DFT results

LaScO3 (space group P-6m2) / PBEsol / formation energy from the elements: -3.3 eV per atom
Pd₂Pt₇(0001) (space group P3̄1m, #162), thickness t = 20.3 Å / EAM (force field) / specific surface energy: 2.4 J/m^2
Ni₈Ta₅ (space group R3̄m, #166) / HSE06 / calculated band gap E_g: 0.0 eV
Nb₃Ru₆Ta₂Ti (space group I4mm, #107), neutral Ta vacancy (V_Ta) (next to 1 Nb, 8 Ru, 4 Ta and 1 Ti), simulation box of 24 atoms / AM05 (remark: doubtful: the average over energy may be far from the value at the Fermi level itself, and can even change the other way) / density of states N(E) averaged over approximately E_F ± 0.4 eV: 0.728 states/eV per atom